Calculated properties

P for Si in plane 4 (site 1, with 4 Si as neighbours) at a contact of amorphous Ti0.33Si0.67 on Si, sample 3 by HSE06+SOC -> E_seg relative to the bulk -0.62 eV, change in n-type Schottky barrier height -1.05 eV